Crystal  Symmetry  Theory  Remark  Result
monoclinic Bi3FeO7  P21  r2SCAN+U and PBEsol+U  signs depend on the cell's orientation  piezoelectric polarisation per unit strain, e14 0.01 C m⁻²; piezoelectric polarisation per unit strain, e16 -0.41 C m⁻²; piezoelectric polarisation per unit strain, e21 -0.38 C m⁻²; piezoelectric polarisation per unit strain, e22 -1.29 C m⁻²; piezoelectric polarisation per unit strain, e23 -0.59 C m⁻²; piezoelectric polarisation per unit strain, e25 0.06 C m⁻²
cubic ZrIrBi  F-43m  r²SCAN  signs depend on the cell's orientation  piezoelectric polarisation per unit strain, e14 -0.47 C m⁻²